- CuPdLa2Ge2 (P-6m2, No. 187): LDA enthalpy of formation -0.80 eV atom⁻¹